Calculated properties

Crystal	System	Functional	Remark	Segregation energy relative to the film centre, negative if favourable [eV per Sm]
freestanding Hf0.5Zr0.5O2 membrane with (001) faces and 6 cation layers, derived from the monoclinic P21/c polymorph	Hf and Zr in alternate planes, 2×1 cell, bare, doped with 2 Sm for Hf and 1 O vacancy per 53 Å² cell, dopants in the second cation layer at the face with the lower vacuum level before doping	r2SCAN+rVV10	this method missed its lab check; includes a rearrangement of a face with the dopants in the middle	0.080